ScCoCu2O5 [C2/c]; r2SCAN+U; enthalpy of formation -1.74 eV/atom
FeS [P321]; r²SCAN; G-modulus 34 GPa; elastic modulus (E) 90 GPa
spinel MgY2S4; r²SCAN; volume 24.7 Å³ per atom
Fe3BO6 [Pnma]; r2SCAN+U; G-modulus 94 GPa; elastic modulus (E) 244 GPa
ordered Sn0.125Ge0.875P2 [Pm]; GW (G0W0 from r2SCAN); calculated band gap 1.82 eV
As16O41 [P1]; HSE; calculated minimum direct energy gap 3.09 eV; calculated Eg (with SOC) 3.07 eV
GaCo4Fe3 [Im-3m]; r²SCAN; volume 11.5 Å³ per atom
AlV4C4 [I4/m]; GGA-PBEsol; enthalpy of formation -0.44 eV/atom
SrRu2O4 [P42/mmc]; r²SCAN; volume 15.9 Å³ per atom
VSnMnO6 [P2_1/c]; r2SCAN+U+rVV10; calculated minimum direct energy gap 0.37 eV
CoNiMgCuSe4 [P-6m2]; r2SCAN+rVV10; enthalpy of formation -0.51 eV/atom
ScFe3O6 [R-3]; HSE; maximum local magnetic moment 3.96 Bohr magnetons; magnetization 0.00 T; min(E_non-FM) − EFM -207 meV per magnetic atom
SnGaInGe2Te [Pmma]; r2SCAN+rVV10; volume 29.0 Å³ per atom
Fe2Zn3Ba4Si3O16 [P1]; HSE; calculated minimum direct energy gap 3.83 eV; mass density 4.74 g/cm^3; energy above the convex hull of competing phases 30 meV/atom
TiScSbO6 [P2_1]; r2SCAN+rVV10; magnetic moment per atom 0.00 μB/atom
NbIr2Zn [I4/mmm]; r²SCAN; calculated band gap 0.00 eV